{"compound": "RuRhNi2Cu8", "space_group": "I4/mmm", "method": "r2SCAN", "remark": "doubtful: it includes the strain energy of another functional's geometry", "energy of mixing from RhNiCu4 and RuNiCu4 in the P4/mmm structure [meV/atom]": 3.107}